cubic Ru₃Ge₄As₃ (Im-3m, No. 229) | r2SCAN | theoretical density: 8.34 g/cc | formation energy with respect to competing phases: 92 meV atom⁻¹ | atomization energy per atom: 4.53 eV/atom | DOS at EF: 0.02 per eV per atom
orthorhombic Ge₃I₄Br₂ (Fdd2, No. 43) | r²SCAN+rVV10 | theoretical density: 4.70 g/cc | atomization energy per atom: 2.67 eV/atom
monoclinic zinc tantalate (ZnTa₂O₆) (C2, No. 5) | PBEsol | theoretical density: 7.82 g/cc | formation energy with respect to competing phases: 53 meV atom⁻¹
orthorhombic Rb₂PdS (Cmcm, No. 63) | r2SCAN | theoretical density: 4.66 g/cc | formation energy with respect to competing phases: 67 meV atom⁻¹ | atomization energy per atom: 2.97 eV/atom
orthorhombic Ba₂Ta₂O₇ (Cmcm, No. 63) | r²SCAN+rVV10 | theoretical density: 7.76 g/cc | formation energy with respect to competing phases: 20 meV atom⁻¹ | atomization energy per atom: 7.05 eV/atom
cubic TaPt₃ (Pm-3m, No. 221) | r2SCAN | theoretical density: 20.32 g/cc | atomization energy per atom: 6.82 eV/atom | DOS at EF: 1.307 per eV per atom
TiVGaGeC (Pnma) | r2SCAN | theoretical density: 6.14 g/cc | formation energy with respect to competing phases: 35 meV atom⁻¹ | atomization energy per atom: 5.31 eV/atom | DOS at EF: 0.29 per eV per atom
triclinic Zr₁₅N₁₆ (P-1, No. 2) | r2SCAN | theoretical density: 6.91 g/cc | formation energy with respect to competing phases: 10 meV atom⁻¹ | atomization energy per atom: 7.14 eV/atom | DOS at EF: 0.29 per eV per atom
triclinic cupric chromate (CuCrO₄) (P-1, No. 2) | r²SCAN+U+rVV10 | theoretical density: 4.24 g/cc | formation energy with respect to competing phases: -18 meV atom⁻¹
monoclinic V₂Mo₃Te₁₀ (C2/m, No. 12) | vdW-DF-cx | theoretical density: 7.61 g/cc | formation energy with respect to competing phases: 16 meV atom⁻¹ | DOS at EF: 0.35 per eV per atom
rhombohedral InSnNb₂S₄ (R-3m, No. 166) | r²SCAN+rVV10 | theoretical density: 5.49 g/cc | formation energy with respect to competing phases: 39 meV atom⁻¹ | atomization energy per atom: 4.99 eV/atom | DOS at EF: 0.38 per eV per atom
rhombohedral CsRa₃TaO₆ (R-3c, No. 167) | r2SCAN | theoretical density: 8.28 g/cc | formation energy with respect to competing phases: 33 meV atom⁻¹ | atomization energy per atom: 5.48 eV/atom
monoclinic Sc₆Mg₆ReAu₁₁Sn₁₂ (Pm, No. 6) | r2SCAN | theoretical density: 8.61 g/cc | formation energy with respect to competing phases: 69 meV atom⁻¹ | atomization energy per atom: 3.86 eV/atom | DOS at EF: 0.41 per eV per atom
tetragonal Sc₄Te₅ (I4/m, No. 87) | r2SCAN | theoretical density: 5.44 g/cc | formation energy with respect to competing phases: 46 meV atom⁻¹ | atomization energy per atom: 4.44 eV/atom | DOS at EF: 0.51 per eV per atom
rhombohedral MgHf(BO₃)₂ (R-3, No. 148) | r2SCAN | theoretical density: 5.43 g/cc | formation energy with respect to competing phases: 5 meV atom⁻¹ | atomization energy per atom: 6.82 eV/atom
hexagonal Ti₉Mo₆N₁₄ (P6₃/mcm, No. 193) | r2SCAN | theoretical density: 6.90 g/cc | formation energy with respect to competing phases: 77 meV atom⁻¹ | atomization energy per atom: 6.25 eV/atom | DOS at EF: 0.49 per eV per atom